Calculated properties

Crystal & Space group & System & Method & Result \\
\hline
Pb2In3Cl7 & Cmc21 & - & DFT-HSE06 & calculated Eg^dir 3.39 eV \\
CoGa2Al6 & P-62m & (10-12) surface plane, non-spin-polarized & DFT-r2SCAN & specific surface energy 1.0 J m⁻² \\